{"formula": "CuBC4N4", "sg": "P-43m", "xc": "evGW0@PBEsol", "calculated minimum direct band gap [eV]": 5.911}
{"formula": "SnCSi", "sg": "#164", "xc": "hybrid DFT (HSE06)", "volume [Å3/atom]": 17}